Computed values

MnAl2TiO6 (No. 146), +1% biaxial (0001) strain at constant perpendicular cell length | HSE06 (remark: not the ground state) | avg. NN distance rNN: 1.911 angstrom | minimum first-shell coordination distance d_min of O: 1.863 angstrom | distance from oxygen to the furthest atom in its first coordination sphere: 2.332 angstrom
Sr3Ga2As4 (No. 12), ε_[010] = +0.5%, uniaxial | PBEsol | DOS near EF (about ±0.2 eV): 0.107 states/eV per atom | E_strained − E_unstrained: 0.109 meV per atom | longitudinal stress in uniaxial tension (+) or compression (−): 0.353 GPa
AsO2 (Pmna), at 6 GPa | r2SCAN+D3(BJ) | distance from arsenic to the furthest atom in its first coordination sphere: 1.819 angstrom | ΔV/V0: -7.304 %
GaBAs2 (No. 160) | r2SCAN | lattice parameter a: 3.697 angstrom | c-axis lattice parameter: 36.73 angstrom | mass per unit volume: 5.279 g cm⁻³ | avg. NN distance rNN: 2.194 angstrom
Ba2AlGeP (No. 11) | SG4 | ΔHf: -0.68 eV per atom
ordered In0.5Sc0.5N (No. 156) | MS2 (remark: doubtful: it includes the strain energy of another functional's geometry) | ΔHf: -0.86 eV per atom
Co (No. 225), [001] axis strained by -3%, remaining dimensions unchanged | MGGAC | total magnetic moment per atom: 1.79 Bohr magnetons per atom [observed: unstrained Co (fcc, Fm-3m): saturation moment per atom 1.7 μB (bulk phase value)]
V6MoRu (No. 123) | PBEsol | calculated band-gap energy: 0.00 eV
Sr6SbP5 (No. 157) | B3PW91 | calculated band-gap energy: 1.45 eV
Ni8As2P (C2/m) | r2SCAN+rVV10 | atomic volume: 11.3 Å³ per atom
TaRhAl5 (No. 123) | PBEsol+DMFT | maximum PM-phase persistent d-shell moment: 0.000 Bohr magnetons | largest instantaneous d-shell magnetic moment: 1.067 Bohr magnetons | ratio of the quasiparticle effective mass to the band mass: 1.006
Pu2O2S (P-3m1), +0.8% uniaxial strain along [0001] | PBEsol (remark: without LO-TO splitting) | highest-frequency Γ mode without LO–TO splitting: 398 cm-1